Simulation summary

At the RPBE//rev-vdW-DF2 level, the reaction 1.321 NbSi2(s) + NbBr5(g) → 0.4643 Nb5Si3(s) + 5/4 SiBr4(g) (remark: this method missed its lab check, putting depositions too far uphill) shows a ΔE_rxn (electronic) of -0.28 eV, a thermodynamic driving force as ΔG of reaction at 200 °C, each gas at 1 bar of -0.39 eV, a thermodynamic driving force as ΔG of reaction at 300 °C, each gas at 1 bar of -0.41 eV and a thermodynamic driving force as ΔG of reaction at 400 °C, each gas at 1 bar of -0.43 eV. At the RPBE//rev-vdW-DF2 level, the reaction MoI4(g) + 3 SiH3CH3(g) → MoSi2(s) + SiI4(g) + 9/2 H2(g) + 3 CH3(g) (remark: this method missed its lab check, putting depositions too far uphill) shows a ΔE_rxn (electronic) of 3.56 eV, a thermodynamic driving force as ΔG of reaction at 200 °C, each gas at 1 bar of 0.74 eV, a thermodynamic driving force as ΔG of reaction at 300 °C, each gas at 1 bar of 0.25 eV and a thermodynamic driving force as ΔG of reaction at 400 °C, each gas at 1 bar of -0.25 eV. At the rev-vdW-DF2 level, the reaction Mo(PhMe)2(g) + 14 H2O(g) → Mo(s) + 14 CO(g) + 22 H2(g) (remark: this method missed its lab check, putting depositions too far uphill) shows a ΔE_rxn (electronic) of 23.40 eV, a thermodynamic driving force as ΔG of reaction at 200 °C, each gas at 1 bar of 5.32 eV, a thermodynamic driving force as ΔG of reaction at 300 °C, each gas at 1 bar of 2.54 eV and a thermodynamic driving force as ΔG of reaction at 400 °C, each gas at 1 bar of -0.29 eV. At the r2SCAN+rVV10//rev-vdW-DF2 level, IrH(PF3)4(g) + 1/4 CH3CH2I(g) → Ir(s) + 4 PF3(g) + 1/2 CH4(g) + 1/4 HI(g) (remark: this method missed its lab check, putting depositions too far uphill) shows a ΔE_rxn (electronic) of 2.70 eV, a thermodynamic driving force as ΔG of reaction at 200 °C, each gas at 1 bar of -0.16 eV, a thermodynamic driving force as ΔG of reaction at 300 °C, each gas at 1 bar of -0.70 eV and a thermodynamic driving force as ΔG of reaction at 400 °C, each gas at 1 bar of -1.24 eV. At the optB88-vdW//rev-vdW-DF2 level, the reaction RuH2(PF3)4(g) + O3(g) → Ru(s) + 4 PF3(g) + O2(g) + H2O(g) (remark: this method missed its lab check, putting depositions too far uphill) shows a ΔE_rxn (electronic) of -1.65 eV, a thermodynamic driving force as ΔG of reaction at 200 °C, each gas at 1 bar of -4.73 eV, a thermodynamic driving force as ΔG of reaction at 300 °C, each gas at 1 bar of -5.35 eV and a thermodynamic driving force as ΔG of reaction at 400 °C, each gas at 1 bar of -5.96 eV. According to rev-vdW-DF2, the reaction Nb(CH3)3Cl2(g) + 3 SiH4(g) → NbSi2(s) + SiCl2(g) + 9/2 H2(g) + 3 CH4(g) (remark: this method missed its lab check, putting depositions too far uphill) has a ΔE_rxn (electronic) of -3.50 eV, a thermodynamic driving force as ΔG of reaction at 200 °C, each gas at 1 bar of -5.69 eV, a thermodynamic driving force as ΔG of reaction at 300 °C, each gas at 1 bar of -6.15 eV and a thermodynamic driving force as ΔG of reaction at 400 °C, each gas at 1 bar of -6.61 eV. According to r2SCAN+rVV10//rev-vdW-DF2, the reaction Rh(EtCp)(cod)(g) + 15/2 N2H4(g) → Rh(s) + 15 HCN(g) + 18 H2(g) (cod: 1,5-cyclooctadiene) (remark: this method missed its lab check, putting depositions too far uphill) has a ΔE_rxn (electronic) of 21.56 eV, a thermodynamic driving force as ΔG of reaction at 200 °C, each gas at 1 bar of -0.04 eV, a thermodynamic driving force as ΔG of reaction at 300 °C, each gas at 1 bar of -3.51 eV and a thermodynamic driving force as ΔG of reaction at 400 °C, each gas at 1 bar of -7.03 eV. At the RPBE//rev-vdW-DF2 level, the reaction WO2Cl2(g) + 5/2 Si2H6(g) → WSi2(s) + SiCl2(g) + 2 SiO(g) + 15/2 H2(g) (remark: this method missed its lab check, putting depositions too far uphill) shows a ΔE_rxn (electronic) of 2.40 eV, a thermodynamic driving force as ΔG of reaction at 200 °C, each gas at 1 bar of -1.75 eV, a thermodynamic driving force as ΔG of reaction at 300 °C, each gas at 1 bar of -2.54 eV and a thermodynamic driving force as ΔG of reaction at 400 °C, each gas at 1 bar of -3.32 eV. At the rev-vdW-DF2 level, the reaction 6 Al(N(CH3)2)3(g) + 1/2 [ScCl3]2(g) → Al3Sc(s) + 3 AlCl(g) + 18 CH3NCH2(g) + 9 H2(g) (remark: this method missed its lab check, putting depositions too far uphill) shows a ΔE_rxn (electronic) of 30.65 eV, a thermodynamic driving force as ΔG of reaction at 200 °C, each gas at 1 bar of 10.49 eV, a thermodynamic driving force as ΔG of reaction at 300 °C, each gas at 1 bar of 6.97 eV and a thermodynamic driving force as ΔG of reaction at 400 °C, each gas at 1 bar of 3.45 eV. At the r2SCAN+rVV10//rev-vdW-DF2 level, the reaction TiCl4(g) + 14/3 Al(CH3)2Cl(g) + 7/2 H2(g) → TiAl(s) + 7/3 Al(CH3)Cl2(g) + 4/3 AlCl3(g) + 7 CH4(g) (remark: this method missed its lab check, putting depositions too far uphill) shows a ΔE_rxn (electronic) of -4.69 eV, a thermodynamic driving force as ΔG of reaction at 200 °C, each gas at 1 bar of -4.28 eV, a thermodynamic driving force as ΔG of reaction at 300 °C, each gas at 1 bar of -4.31 eV and a thermodynamic driving force as ΔG of reaction at 400 °C, each gas at 1 bar of -4.31 eV. According to optB88-vdW//rev-vdW-DF2, the reaction 3 MoH2Cp2(g) + 1/3 Si3H8(g) → Mo3Si(s) + 6 CpH(g) + 4/3 H2(g) (remark: this method missed its lab check, putting depositions too far uphill) has a ΔE_rxn (electronic) of -0.75 eV, a thermodynamic driving force as ΔG of reaction at 200 °C, each gas at 1 bar of -3.61 eV, a thermodynamic driving force as ΔG of reaction at 300 °C, each gas at 1 bar of -4.24 eV and a thermodynamic driving force as ΔG of reaction at 400 °C, each gas at 1 bar of -4.85 eV. At the optB88-vdW//rev-vdW-DF2 level, the reaction Co(iPr-amd)2(g) + 4 SiH3Cl(g) → CoSi2(s) + 2 CH3CCH(g) + 2 SiCl2(g) + 4 CH3CN(g) + C2H4(g) + 11 H2(g) (iPr-amd: N,N'-diisopropylacetamidinate) (remark: this method missed its lab check, putting depositions too far uphill) shows a ΔE_rxn (electronic) of 11.34 eV, a thermodynamic driving force as ΔG of reaction at 200 °C, each gas at 1 bar of -0.84 eV, a thermodynamic driving force as ΔG of reaction at 300 °C, each gas at 1 bar of -2.96 eV and a thermodynamic driving force as ΔG of reaction at 400 °C, each gas at 1 bar of -5.10 eV. According to RPBE//rev-vdW-DF2, the reaction TiCpCl3(g) + 4 Al(CH3)3(g) → Al3Ti(s) + AlCl3(g) + 17/5 CpH(g) + 103/10 H2(g) (remark: this method missed its lab check, putting depositions too far uphill) has a ΔE_rxn (electronic) of 7.13 eV, a thermodynamic driving force as ΔG of reaction at 200 °C, each gas at 1 bar of 1.41 eV, a thermodynamic driving force as ΔG of reaction at 300 °C, each gas at 1 bar of 0.55 eV and a thermodynamic driving force as ΔG of reaction at 400 °C, each gas at 1 bar of -0.31 eV. According to r2SCAN+rVV10//rev-vdW-DF2, the reaction 10/3 IrAl(s) + Ir(Me-amd)(CO)2(g) → 2/3 Al2O3(s) + 2 AlN(s) + 13/3 Ir(s) + 15/4 C(s) + 9/4 CH4(g) (Me-amd: N,N'-dimethylacetamidinate) (remark: this method missed its lab check, putting depositions too far uphill) has a ΔE_rxn (electronic) of -10.18 eV, a thermodynamic driving force as ΔG of reaction at 200 °C, each gas at 1 bar of -10.16 eV, a thermodynamic driving force as ΔG of reaction at 300 °C, each gas at 1 bar of -10.12 eV and a thermodynamic driving force as ΔG of reaction at 400 °C, each gas at 1 bar of -10.07 eV. At the r2SCAN+rVV10//rev-vdW-DF2 level, the reaction TiCl4(g) + 2 SiHCl3(g) + 4 H2(g) → TiSi2(s) + 10 HCl(g) (remark: this method missed its lab check, putting depositions too far uphill) shows a ΔE_rxn (electronic) of 8.08 eV, a thermodynamic driving force as ΔG of reaction at 200 °C, each gas at 1 bar of 6.07 eV, a thermodynamic driving force as ΔG of reaction at 300 °C, each gas at 1 bar of 5.65 eV and a thermodynamic driving force as ΔG of reaction at 400 °C, each gas at 1 bar of 5.24 eV. According to RPBE//rev-vdW-DF2, the reaction Ni(CH2CHCH2)Cp(g) + 2 SiH3CH3(g) → NiSi2(s) + 5 C2H2(g) + 6 H2(g) (remark: this method missed its lab check, putting depositions too far uphill) has a ΔE_rxn (electronic) of 10.45 eV, a thermodynamic driving force as ΔG of reaction at 200 °C, each gas at 1 bar of 4.32 eV, a thermodynamic driving force as ΔG of reaction at 300 °C, each gas at 1 bar of 3.25 eV and a thermodynamic driving force as ΔG of reaction at 400 °C, each gas at 1 bar of 2.17 eV. At the rev-vdW-DF2 level, the reaction TaCp(CO)4(g) + Si2Cl6(g) + 11/2 H2(g) → TaSi2(s) + 5/2 C2H4(g) + 4 CO(g) + 6 HCl(g) (remark: this method missed its lab check, putting depositions too far uphill) shows a ΔE_rxn (electronic) of 6.87 eV, a thermodynamic driving force as ΔG of reaction at 200 °C, each gas at 1 bar of 3.06 eV, a thermodynamic driving force as ΔG of reaction at 300 °C, each gas at 1 bar of 2.24 eV and a thermodynamic driving force as ΔG of reaction at 400 °C, each gas at 1 bar of 1.45 eV. According to optB88-vdW//rev-vdW-DF2, the reaction Ir(CH2CHCH2)3(g) + AlI3(g) + 3/2 H2(g) → IrAl(s) + 3 CH3CHCH2(g) + 3/2 I2(g) (remark: this method missed its lab check, putting depositions too far uphill) has a ΔE_rxn (electronic) of -1.30 eV, a thermodynamic driving force as ΔG of reaction at 200 °C, each gas at 1 bar of -2.16 eV, a thermodynamic driving force as ΔG of reaction at 300 °C, each gas at 1 bar of -2.39 eV and a thermodynamic driving force as ΔG of reaction at 400 °C, each gas at 1 bar of -2.60 eV. According to optB88-vdW//rev-vdW-DF2, the reaction Co(acac)3(g) + 1/3 Si3H8(g) → CoSi(s) + 9/4 CH3CHCHC(CH3)O(g) + 15/4 CO(g) + 17/6 H2(g) (acac: acetylacetonate) (remark: this method missed its lab check, putting depositions too far uphill) has a ΔE_rxn (electronic) of 5.28 eV, a thermodynamic driving force as ΔG of reaction at 200 °C, each gas at 1 bar of -1.00 eV, a thermodynamic driving force as ΔG of reaction at 300 °C, each gas at 1 bar of -2.14 eV and a thermodynamic driving force as ΔG of reaction at 400 °C, each gas at 1 bar of -3.28 eV. According to rev-vdW-DF2, the reaction RuCl2(CO)3(g) + 3 [Al(CH3)2Cl]2(g) → RuAl2(s) + 4 Al(CH3)Cl2(g) + 3 CO(g) + 8 CH3(g) (remark: this method missed its lab check, putting depositions too far uphill) has a ΔE_rxn (electronic) of 16.70 eV, a thermodynamic driving force as ΔG of reaction at 200 °C, each gas at 1 bar of 7.95 eV, a thermodynamic driving force as ΔG of reaction at 300 °C, each gas at 1 bar of 6.36 eV and a thermodynamic driving force as ΔG of reaction at 400 °C, each gas at 1 bar of 4.78 eV.